Q: What does r²SCAN+rVV10 give for a neutral Sb atom on Si's site in Si(001)-2×1 whose top layer is P, clean (2.36 nm² surface cell) (remark: a carrier lies partly on the slab's underside)?
A: The change in the cell's outward dipole (with Sb in the second atomic layer, from the slab with Sb in the ninth atomic layer) is 0.12 e Å, the change in the cell's outward dipole (with Sb in the third atomic layer (between the dimer rows), from the slab with Sb in the ninth atomic layer) is 0.13 e Å and the change in the cell's outward dipole (with Sb in the fourth atomic layer (under a dimer row), from the slab with Sb in the ninth atomic layer) is 0.08 e Å.